Simulation summary

Compound; Space group; Method; Remark; Result
LuTiNbO6; P3; DFT-r2SCAN; -; V/N 12.1 Å³/atom
Ba2NdSbO6; R-3; DFT-r2SCAN; 4f moments left out; net magnetic moment μ 0.00 μB per atom